cubic Cs3LaCl6 [Fm-3m, no. 225] by DFT-r2SCAN => high-frequency dielectric constant ε_∞ 2.37
rhombohedral NaSr2IO6 [R-3, no. 148] by DFT-r2SCAN => high-frequency dielectric constant ε_∞ 3.20